Calculated properties

4H-CSi, I-on-C substitution, 4H, hex. C site, net charge +3, 1E+20 defects/cc, excl. free-carrier scattering by PBEsol (partly with r2SCAN force constants) + T-matrix and Boltzmann transport (remark: the same calculation in r2SCAN missed its lab check on dopants that give free carriers; the defect's scattering is probably a little low; from a small supercell, whose images affect the defect strongly) → κ_lat perpendicular to c at 300 K 134 W/(m K), phonon thermal conductivity parallel to the c-axis at T = 300 K 121 W/(m K)